{"compound": "Ni5Pd", "space_group": "P4/mmm", "system": "spins ferromagnetic", "method": "r²SCAN+rVV10", "DOS within ~0.2 eV of EF [states/eV per atom]": 1.265, "spin polarization around the Fermi energy [%]": -76.26, "maximum site-projected spin moment [μB]": 0.810}
{"compound": "Au-Ni-In compound Au3Ni4In2", "space_group": "C2/m", "system": "(001) in-plane biaxial strain of +1%", "method": "vdW-DF3-opt1", "DOS within ~0.2 eV of EF [states/eV per atom]": 0.556}
{"compound": "Ca-Ni-Cu compound Ca4NiCu3", "space_group": "Pmm2", "method": "TM", "DOS within ~0.2 eV of EF [states/eV per atom]": 0.458}
{"compound": "lanthanum nickel silicide LaNi4Si", "space_group": "Cmmm", "system": "using the LaNi4Co cell parameters", "method": "v2-sregTM", "DOS within ~0.2 eV of EF [states/eV per atom]": 0.634}
{"compound": "Ti5Pt", "space_group": "Cmmm", "method": "v2-sregTM", "DOS within ~0.2 eV of EF [states/eV per atom]": 1.246}
{"compound": "Ba-Sc-Pt compound Ba3ScPt4", "space_group": "P4/mmm", "method": "LDA (VWN)", "DOS within ~0.2 eV of EF [states/eV per atom]": 0.297}
{"compound": "Ca-Au-Ga compound Ca2Au3Ga", "space_group": "R-3m", "system": "using the Ca2Pd3Ga cell parameters", "method": "BEEF-vdW", "DOS within ~0.2 eV of EF [states/eV per atom]": 0.446}
{"compound": "titanium tantalum carbide Ti4TaC5", "space_group": "I4/m", "method": "PBEsol", "DOS within ~0.2 eV of EF [states/eV per atom]": 0.224, "Voigt–Reuss–Hill shear modulus [GPa]": 208.1, "polycrystalline Young's modulus (Hill) [GPa]": 501.8, "C11 [GPa]": 579.3, "C12 [GPa]": 142.9, "C13 [GPa]": 127.8}
{"compound": "vanadium chromium boride V2CrB6", "space_group": "P6/mmm", "method": "PBEsol", "DOS within ~0.2 eV of EF [states/eV per atom]": 0.468, "spin polarization around the Fermi energy [%]": 9.01, "maximum site-projected spin moment [μB]": 0.973, "magnetocrystalline anisotropy per atom (positive favours an easy axis over an easy plane) [meV/atom]": -0.003, "magnetocrystalline anisotropy energy density (positive for an easy axis) [MJ/m³]": -0.070, "orbital moment of the most magnetic element [μB]": -0.007}
{"compound": "PdPt3In4", "space_group": "Im-3m", "system": "+1.5% uniaxial strain along [110]", "method": "HISS+SOC", "DOS within ~0.2 eV of EF [states/eV per atom]": 0.279, "strain energy per atom [meV/atom]": 0.612, "axial stress under uniaxial loading (tensile positive) [GPa]": 0.932}
{"compound": "Au-Pb compound Au2Pb3", "space_group": "P63/mmc", "system": "ε_biax = +1% in the (0001) plane, all other strains zero", "method": "HSE06", "DOS within ~0.2 eV of EF [states/eV per atom]": 0.451, "strain energy per atom [meV/atom]": 2.167, "average in-plane stress (σxx + σyy)/2 (tensile > 0) [GPa]": 1.228}
{"compound": "nickel gallium phosphide Ni5GaP", "space_group": "P4/mmm", "system": "(100) in-plane biaxial strain of +0.8%", "method": "r²SCAN+rVV10", "DOS within ~0.2 eV of EF [states/eV per atom]": 0.169, "strain energy per atom [meV/atom]": 1.404, "average in-plane stress (σxx + σyy)/2 (tensile > 0) [GPa]": 2.450}
{"compound": "PtSn4", "space_group": "Ccce", "system": "+1% uniaxial strain along [100], other dimensions held", "method": "r2SCAN", "DOS within ~0.2 eV of EF [states/eV per atom]": 0.280, "strain energy per atom [meV/atom]": 1.031, "axial stress under uniaxial loading (tensile positive) [GPa]": 1.298}
{"compound": "Zr3S2Se2Te2", "space_group": "P3m1", "system": "using the Mo3S2Se2Te2 cell parameters", "method": "HSE06+D3(BJ)", "DOS within ~0.2 eV of EF [states/eV per atom]": 0.337}
{"compound": "Nb-Ir compound NbIr2", "space_group": "Cmcm", "system": "using the CrIr2 cell parameters", "method": "HSE06", "DOS within ~0.2 eV of EF [states/eV per atom]": 0.561}
{"compound": "Cu-Sn-Bi compound CuSnBi", "space_group": "R-3m", "system": "at a pressure of 6 GPa", "method": "r2SCAN", "remark": "doubtful", "DOS within ~0.2 eV of EF [states/eV per atom]": 0.355}